According to r²SCAN-D4/SMD//B3LYP-D4, HF₂⁻-mediated Si–N bond scission in the SiCN model cluster Si(CH₂SiH₃)(OH)₂-NHSiH₃ in water (3 further explicit waters, etchant at 1 mol/L, associative path) (remark: this method missed its lab check; in ωB97M-V/SMD it lies below a neighboring minimum, so is no barrier from that side) has a Gibbs energy of the second transition state relative to the separated reactants (Si-N breaks, 25 °C) of -3.3 kJ/mol. At the LC-ωPBE-D3(BJ)/SMD//B3LYP-D4 level, the aqueous cleavage of the Si-H bond of Si(OSiH3)3-H (a cluster model of silicon's native oxide) by HF2⁻ (3 further explicit waters, etchant at 1 mol/L, associative path) (remark: this method missed its lab check; in ωB97M-V/SMD it lies below a neighboring minimum, so is no barrier from that side) shows a Gibbs energy of the second transition state relative to the separated reactants (Si-O breaks, 25 °C) of 71.3 kJ/mol. At the LC-ωPBE-D3(BJ)/SMD//B3LYP-D4 level, the aqueous cleavage of the Si-O bond of Si(OH)2-O in the ring Si(OH)2O(SiH2O) (a cluster model of strained SiO2) by water (helped by H3PO4) (3 further explicit waters, etchant at 1 mol/L, associative path) (remark: this method missed its lab check; in ωB97M-V/SMD it lies below a neighboring minimum, so is no barrier from that side) shows a Gibbs energy of the second transition state relative to the separated reactants (Si-O breaks and 3 H transfers, 25 °C) of 14.0 kJ/mol. According to ωB97M-V/SMD//B3LYP-D4, the aqueous cleavage of the Al-O bond of Al(OH)2(H2O)-OAl(OH)2(H2O) (a cluster model of Al2O3) by oxalic acid (3 further explicit waters, etchant at 1 mol/L, a path on which the metal first binds the new group) (remark: this method missed its lab check; no saddle was found, so a constrained structure stands in for it; includes the metal's uptake of water; the metal may hold too few waters; forms with a further bridge, which can be much lower, were left out) has a Gibbs energy of the second transition state relative to the separated reactants (Al-O forms, 25 °C) of -16.4 kJ/mol. At the PBE0-D3(BJ)/SMD//B3LYP-D4 level, OH⁻-induced Si–H bond rupture in SiH(SiH₃)₂-H (a molecular model of silicon) in aqueous media (2 further explicit waters, etchant at 1 mol/L, associative path) (remark: this method missed its lab check; no saddle was found, so a constrained structure stands in for it) shows a Gibbs energy of the second transition state relative to the separated reactants (Si-H breaks, 25 °C) of 64.5 kJ/mol. At the DLPNO-CCSD(T)/CBS//B3LYP-D4 plus ωB97M-V/SMD solvation level, the wet-etch step in which aqueous HF₂⁻ cleaves SiHF₂-H at the Si-H bond (3 further explicit waters, etchant at 1 mol/L, associative path) (remark: this method missed its lab check; in ωB97M-V/SMD it lies below a neighboring minimum, so is no barrier from that side) shows a Gibbs energy of the second transition state relative to the separated reactants (Si-F forms and H transfer, 25 °C) of 31.3 kJ/mol. According to ωB97M-V/SMD//B3LYP-D4, hydrolysis of SiF₃–OSiH₃ (a cluster mimicking SiO₂) at the Si–O bond promoted by NH₃(aq) (3 further explicit waters, etchant at 1 mol/L, associative path) (remark: this method missed its lab check; in ωB97M-V/SMD it lies below a neighboring minimum, so is no barrier from that side) has a Gibbs energy of the second transition state relative to the separated reactants (2 H transfers, 25 °C) of 5.4 kJ/mol and a Gibbs energy of the fifth transition state relative to the separated reactants (Si-O breaks, 25 °C) of 1.1 kJ/mol. At the ωB97M-V/SMD//B3LYP-D4 level, the aqueous cleavage of the Si-N bond of Si(NH2)2(OH)-NHSiH3 (a cluster model of silicon nitride) by HF with H3O⁺ (3 further explicit waters, etchant at 1 mol/L, its parts already together, associative path) (remark: this method missed its lab check; in ωB97M-V/SMD it lies below a neighboring minimum, so is no barrier from that side) shows a Gibbs energy of the second transition state relative to the separated reactants (2 H transfers, 25 °C) of -57.7 kJ/mol. According to ωB97M-V/SMD//B3LYP-D4, Cl⁻-induced Mo–O bond scission in the MoO₃ model cluster MoO₂(OH)-OMoO₂OH in water (3 further explicit waters, etchant at 1 mol/L, a path on which the metal first binds the new group) (remark: this method missed its lab check; the vibrations don't confirm a saddle; includes the metal's uptake of water; the metal may hold too few waters; forms with a further bridge, which can be much lower, were left out) has a Gibbs energy of the second transition state relative to the separated reactants (Mo-O breaks, 25 °C) of 23.6 kJ/mol. According to PBE0-D3(BJ)/SMD//B3LYP-D4, the aqueous cleavage of the Zr-O bond of Zr(OH)3-OZr(OH)3 (a cluster model of ZrO2) by H2SO4 (3 further explicit waters, etchant at 1 mol/L, its parts already together, a path on which the metal first binds the new group) (remark: this method missed its lab check; in ωB97M-V/SMD it lies below a neighboring minimum, so is no barrier from that side; includes the metal's uptake of water; the metal may hold too few waters; forms with a further bridge, which can be much lower, were left out) has a Gibbs energy of the second transition state relative to the separated reactants (H transfer, 25 °C) of -102.3 kJ/mol. At the PBE0-D3(BJ)/SMD//B3LYP-D4 level, the aqueous cleavage of the Si-O bond of Si(OH)2F-OSi(OH)3 (a cluster model of SiO2) by NH2OH (by its O) (3 further explicit waters, etchant at 1 mol/L, associative path) (remark: this method missed its lab check; in ωB97M-V/SMD it lies below a neighboring minimum, so is no barrier from that side) shows a Gibbs energy of the second transition state relative to the separated reactants (3 H transfers, 25 °C) of 64.5 kJ/mol. At the r²SCAN-D4/SMD//B3LYP-D4 level, the Si etch reaction in which OH⁻(aq) accompanied by N(CH₃)₄⁺(aq) cleaves the Si-Si bond of the model cluster Si(SiH₃)(OH)₂-SiH₃ (3 further explicit waters, etchant at 1 mol/L, its parts already together, associative path) (remark: this method missed its lab check; in ωB97M-V/SMD it lies below a neighboring minimum, so is no barrier from that side) shows a Gibbs energy of the second transition state relative to the separated reactants (Si-Si breaks, 25 °C) of 4.4 kJ/mol. At the ωB97M-V/SMD//B3LYP-D4 level, the aqueous cleavage of the Si-O bond of Si(OH)2-O in the ring Si(OH)2O(Si(OH)2O)2 (a cluster model of strained SiO2) by HF with H3O⁺ (3 further explicit waters, etchant at 1 mol/L, its parts already together, associative path) (remark: this method missed its lab check; in ωB97M-V/SMD it lies below a neighboring minimum, so is no barrier from that side) shows a Gibbs energy of the second transition state relative to the separated reactants (H transfer, 25 °C) of 34.3 kJ/mol. According to LC-ωPBE-D3(BJ)/SMD//B3LYP-D4, the aqueous cleavage of the Ge-H bond of Ge(GeH3)F2-H (a cluster model of germanium) by HF2⁻ (3 further explicit waters, etchant at 1 mol/L, associative path) (remark: this method missed its lab check; in ωB97M-V/SMD it lies below a neighboring minimum, so is no barrier from that side) has a Gibbs energy of the second transition state relative to the separated reactants (Ge-F forms and 2 H transfers, 25 °C) of 63.1 kJ/mol. According to r²SCAN-D4/SMD//B3LYP-D4, the breaking of the Si-N bond by OH⁻(aq) in SiN_x modeled as the cluster Si(OH)₃-NH₂ (no further explicit waters, etchant at 1 mol/L, associative path) (remark: this method missed its lab check; in ωB97M-V/SMD it lies below a neighboring minimum, so is no barrier from that side; with so few waters the separated reactants lie too high, so the etchant seems too reactive) has a Gibbs energy of the second transition state relative to the separated reactants (Si-N breaks, 25 °C) of -25.0 kJ/mol. According to ωB97M-V/SMD//B3LYP-D4, the aqueous cleavage of the Sc-O bond of Sc(OH)F(H2O)-OSc(OH)2(H2O) (a cluster model of Sc2O3) by H3PO4 (3 further explicit waters, etchant at 1 mol/L, a path on which the metal first binds the new group) (remark: this method missed its lab check; in ωB97M-V/SMD it lies below a neighboring minimum, so is no barrier from that side; includes the metal's uptake of water; the metal may hold too few waters; forms with a further bridge, which can be much lower, were left out) has a Gibbs energy of the second transition state relative to the separated reactants (H transfer, 25 °C) of -111.3 kJ/mol and a Gibbs energy of the third transition state relative to the separated reactants (Sc-O breaks, 25 °C) of -104.2 kJ/mol.